Computed values

With rev-vdW-DF2, we obtain for C2H5/IrAl(110), Al/Ir-terminated surface (1.02 nm² cell) a work function for an areal density of 3.9 adsorbates per nm² of 4.53 eV, an average Bader charge per adsorbate at a coverage of 3.9 nm⁻² of -0.20 e, a work function for an areal density of 4.9 adsorbates per nm² of 4.39 eV, an average Bader charge per adsorbate at a coverage of 4.9 nm⁻² of -0.20 e, a work function for an areal density of 5.9 adsorbates per nm² of 4.36 eV and an average Bader charge per adsorbate at a coverage of 5.9 nm⁻² of -0.20 e. Calculations on an In atom (bonded to 6 O; to 5 O without the defect; 2.80 Å from the defect) at interstitial H (charge -1; as a hydroxyl; nearest metals Zn at 2.7 Å, In at 2.7 Å, In at 2.8 Å, Zn at 2.8 Å and In at 3.0 Å) in amorphous In-Zn oxide (In:Zn = 1:1) with LAK on r²SCAN geometries (remark: such values missed their lab check, which had only other elements; a learned potential made the glass; it may ionize in a larger cell; metals trap two of the electrons, and in HSE06 such forms are almost never as stable as charge +1; includes a lasting rearrangement of the glass) yield a ¹¹⁵In NQCC (C_Q) of 229 MHz. Calculations on gaseous GaMe(OH2) (name: aqua(methyl)gallium) with ωB97M-V//ωB97X-D3(BJ) yield a cation energy change on optimisation from the neutral molecule's geometry of -0.37 eV. Calculations on Mn on Ga's site in wurtzite GaN (space group P63mc) (neutral, 4 unpaired electrons, 1e20 defects/cm³) with PBEsol (partly with r²SCAN force constants) + T-matrix and Boltzmann transport (remark: the same calculation in r2SCAN missed its lab check; leaves out scattering by the defect's spin or reorientation; from a small supercell, whose images affect the defect strongly; sensitive to a small gap between the defect's levels) yield an in-plane (⊥ c) lattice thermal conductivity at room temperature of 135 W m-1 K-1 and a phonon thermal conductivity parallel to the c-axis at room temperature of 128 W m-1 K-1. With r²SCAN+rVV10, we obtain for the added Pt atom (originally bonded to 3 Pt) carrying 2 Cl and 1 NH3 on adatom on Pt(111) (1.67 nm² cell) (remark: a state may be metastable; its electronic state is in doubt; r2SCAN+rVV10's magnetism here may be an artefact) a Pt Bader charge of 0.39 e, a total Bader charge of the ligands of -0.51 e, a Δz(Pt), outward positive of 0.02 angstrom, a shortest surface bond of the Pt atom of 2.51 angstrom and a number of bonds anchoring the platinum atom to the surface that remain of 3. Calculations on the gas-phase reaction HfCpCl3 + Si(OH)(NH2)3 → Hf(OSi(NH2)3)CpCl2 + HCl (second reactant: a molecular model of a silanol on nitride; surface modeled: silicon nitride) with PW6B95-D3(BJ)//ωB97X-D3(BJ) (remark: not checked against measurements) yield a reaction enthalpy ΔH_r (298 K) of -5.8 kJ mol⁻¹. Calculations on the etch step (*O)Si(OH)3 + H2O(g) → *OH + Si(OH)4(g) (H2O breaking the last Si-O back bond, with a neighbouring group of the surface as the proton's relay; once the site has reacted with 2 H2O) on amorphous SiO2 with a surface OH density of 4.1 nm⁻² (at the Si that starts bonded to O at 1.61, O at 1.61, O at 1.63 and O at 1.65 Å, whose 1.63 Å bond breaks, 1.45 nm² cell) with HSE06-D3(BJ)//r²SCAN+rVV10 (remark: not checked against measurements; one patch of a glass that a learned potential made; one site of one small amorphous model; the surface is metastable, as it has a lower form) yield a pre-reaction adsorption energy (negative = favorable) of -0.69 eV, a reaction energy ΔE_r (free reactants → free products) of 0.87 eV, a reaction energy ΔE at the most favourable site found (isolated reactants to isolated products) of 0.73 eV, a ΔE (separated reactants → adsorbed products) of -0.23 eV and a desorption energy of the gas-phase product of 1.10 eV. Calculations on a CuInP2S6-type monolayer of CuInP2S6 at the transition state of uniform reversal with its dipole like the polar form's (the polar form is taken with its dipole pointing up, in an applied vertical field D/ε0, positive upward, atoms held fixed) with DFT-LDA (remark: not checked against measurements) yield an energy relative to its polar form at 2 V/nm of 228.39 meV per 10-atom cell. With LDA on r²SCAN geometries, we obtain for slip by 1/6[11-2] on (111) in CdTe (space group F-43m) (in the glide set, with 10×10²⁰ free electrons per cm³) (remark: not checked against measurements) an unstable stacking fault energy γ_usf with relaxation only normal to the slip plane of 590 mJ/m² and a generalised stacking fault energy at complete slip, with relaxation restricted to the normal direction of 25.9 mJ/m². Calculations on antipolar Pbca-Hf0.5Zr0.5O2 with 6.25% of the host cations replaced by silicon (clamped to the polar phase's (001) plane at +3% biaxial strain, in its own lowest orientation, one quasi-random Hf15Zr15Si2O64 cell) with DFT-LDA (remark: not checked against measurements) yield a calculated band gap E_g (counting any defect levels) of 3.56 eV. With optB88-vdW//rev-vdW-DF2, we obtain for Rh(CH2CHCH2)(CO)* on the Si-terminated RhSi(011) surface (MnP structure type, axes b < a < c) (remark: the same calculation in rev-vdW-DF2 missed its lab check) a formation energy w.r.t. Rh(s) + CH4(g) + H2O(g) + H2(g) of 3.01 eV. Calculations on yttrium-doped wurtzite AlN (25% of cation sites) (stress-free, one quasi-random Al36Y12N48 cell, single domain) with r2SCAN meta-GGA (remark: not checked against measurements) yield a piezoelectric stress coefficient e33 of 1.86 C m⁻², a piezoelectric stress coefficient e31 of -0.75 C m⁻², a piezoelectric stress coefficient e15 of -0.40 C m⁻² and a piezoelectric modulus e31,f of a laterally clamped film of -1.58 C m⁻².